First-principles data

DFT (PBEsol) predicts that Zr2MoSi2 (C2/m) has a ΔE_f of -0.77 eV per atom. vdW-DF-C09 gives PtCu2Al3 (P-3m1) (remark: doubtful: it includes the strain energy of another functional's geometry) a ΔE_f of -0.48 eV per atom. PET-MAD-S 1.6 (machine-learned potential) predicts that SrYF5 (C2/c) has a ΔE_f of -4.42 eV per atom. DFT (LDA) predicts that KSc2NbO6 (R3) has a ΔE_f of -3.34 eV per atom. DFT (PBEsol) predicts that Y2MnPt3Si4 (P-4m2) has a ΔE_f of -1.03 eV per atom. DFT (PBEsol) gives ScSnCl5 (Immm) a ΔE_f of -1.60 eV per atom. DFT (r2SCAN) gives Ca2Cu3Zn (R-3m) (remark: doubtful: it includes the strain energy of another functional's geometry) a ΔE_f of -0.12 eV per atom. MACE-MPA-0 (machine-learned potential) predicts that MgAlGaHfO6 (R3) has a ΔE_f of -2.91 eV per atom. MACE-MPA-0 (machine-learned potential) predicts that Ta7Ni (I4/mmm) has a ΔE_f of 0.01 eV per atom. MS2 predicts that CaBiSe2F (P4/nmm) (remark: doubtful: it includes the strain energy of another functional's geometry) has a ΔE_f of -1.76 eV per atom. DFT (LDA) gives Al3N2Sb (Immm) (remark: doubtful: it relaxed to a cell whose proportions differ from the given one's by over 8%) a ΔE_f of -0.59 eV per atom. TM gives Cr3C2 (P4/mbm) (remark: doubtful: it includes the strain energy of another functional's geometry) a ΔE_f of 0.10 eV per atom. In the lab, Cr3C2 (orthorhombic, Pnma) shows a formation enthalpy of -21.01 kcal/mol.